Calculated properties

single Ar atom inserted into amorphous WSi2, in one cell, at the most stable site, with nearby atoms Si 2.71, Si 2.84, Si 2.91, Si 2.97, Si 3.05, Si 3.07, Si 3.14, Si 3.21, Si 3.21, Si 3.25, Si 3.31, W 3.38, W 3.44, W 3.45, W 3.49, W 3.60, W 3.70, W 3.94 Å away, without zero-point energy by r2SCAN (remark: not checked against measurements; a site's energy may be too low, if the glass itself settled; a most stable site has a host atom moved to another place, and a lower one may have been missed; a learned potential made the glass) -> solution energy at the most stable site (per atom, from Ar gas) 4.11 eV
single O atom inserted into amorphous VN, begun with parallel moments, in one cell, at the most stable site, with nearby atoms V 1.96, V 1.98, V 2.01, V 2.10 Å away, without zero-point energy by r2SCAN on rescaled PBEsol geometries (remark: not checked against measurements; this functional tends to overestimate metals' moments; a most stable site has a host atom moved to another place, and a lower one may have been missed; a learned potential made the glass) -> solution energy at the most stable site (per atom, from triplet O2 gas) -3.61 eV
single F atom inserted into amorphous WN, in one cell, at the most stable site, with nearby atoms W 2.22, W 2.25, W 2.26, N 2.48 Å away, without zero-point energy by PBEsol on rescaled r2SCAN geometries (remark: not checked against measurements; a cell of the glass isn't fully settled; a most stable site has a host atom moved to another place, and a lower one may have been missed; a learned potential made the glass) -> solution energy at the most stable site (per atom, from F2 gas) -2.60 eV
an extra He atom in amorphous WN, mean over cells, without zero-point energy by r2SCAN (remark: not checked against measurements; a learned potential made the glass) -> solution energy at the most stable site (per atom, from He gas) 0.76 eV
single C atom inserted into amorphous WN, one cell, ground-state site, nearest neighbors W at 2.04, 2.11, 2.17, 2.23, 2.25 and 2.31 Å, without ZPE correction by PBEsol on rescaled r2SCAN geometries (remark: not checked against measurements; a cell of the glass isn't fully settled; a most stable site has a host atom moved to another place, and a lower one may have been missed; a learned potential made the glass) -> solution energy at the most stable site (per atom, from diamond) -0.17 eV
single F atom inserted into amorphous Ti37Al27C36, in one cell, at the most stable site, with nearby atoms Al 1.90, Ti 2.14, Ti 2.38 Å away, without zero-point energy by PBEsol on rescaled r2SCAN geometries (remark: not checked against measurements; a site's energy may be too low, if the glass itself settled; a cell of the glass isn't fully settled; a most stable site has a host atom moved to another place, and a lower one may have been missed; a learned potential made the glass) -> solution energy at the most stable site (per atom, from F2 gas) -4.09 eV
single B atom inserted into amorphous W2N, in one cell, at the most stable site, with nearby atoms W 2.14, W 2.21, W 2.32, W 2.34, W 2.37, W 2.59, W 2.60 Å away, without zero-point energy by RPBE on rescaled r2SCAN geometries (remark: not checked against measurements; a cell of the glass isn't fully settled; a learned potential made the glass) -> solution energy at the most stable site (per atom, from α-rhombohedral B) -1.01 eV
single O atom inserted into amorphous W39Si23N38, zero-point energy omitted, average of the model structures by RPBE on rescaled r2SCAN geometries (remark: not checked against measurements; a most stable site has a host atom moved to another place, and a lower one may have been missed; a site's energy may be too low, if the glass itself settled; a cell of the glass isn't fully settled; a learned potential made the glass) -> solution energy at the most stable site (per atom, from triplet O2 gas) -3.31 eV
single F atom inserted into amorphous Ta4N, single cell, lowest-energy site, Ta neighbors at 2.21, 2.23, 2.49 and 2.55 Å, no ZPE by r2SCAN (remark: not checked against measurements; a most stable site has a host atom moved to another place, and a lower one may have been missed; a learned potential made the glass) -> solution energy at the most stable site (per atom, from F2 gas) -3.37 eV
single C atom inserted into amorphous MoN, one cell, ground-state site, nearest neighbors Mo at 2.06, 2.12, 2.16, 2.18, 2.22 and 2.31 Å, without ZPE correction by PBEsol on rescaled r2SCAN geometries (remark: not checked against measurements; a most stable site has a host atom moved to another place, and a lower one may have been missed; a learned potential made the glass) -> solution energy at the most stable site (per atom, from diamond) 0.49 eV
an extra Cl atom in amorphous W64B20N16, in one cell, at the most stable site, with nearby atoms W 2.43, W 2.43, W 2.44, W 2.54, N 2.72, N 2.76, W 2.84 Å away, without zero-point energy by r2SCAN (remark: not checked against measurements; a most stable site has a host atom moved to another place, and a lower one may have been missed; a learned potential made the glass) -> solution energy at the most stable site (per atom, from Cl2 gas) 1.24 eV
an extra O atom in amorphous Ni50Zr50, in one cell, at the most stable site, with nearby atoms Zr 2.25, Zr 2.32, Zr 2.33, Zr 2.33, Zr 2.33, Zr 2.35 Å away, without zero-point energy by PBEsol on rescaled r2SCAN geometries (remark: not checked against measurements; a site's energy may be too low, if the glass itself settled; a most stable site has a host atom moved to another place, and a lower one may have been missed; a learned potential made the glass) -> solution energy at the most stable site (per atom, from triplet O2 gas) -5.33 eV